DFT results

With r2SCAN meta-GGA, we obtain for a neutral Mg-on-Zn antisite defect (14-fold site) in Zn9Cu3Mg (P-1) (26 atoms per supercell) a near-Fermi-level density of states (DOS, window half-width ≈ 0.4 eV) of 0.271 states/eV per atom.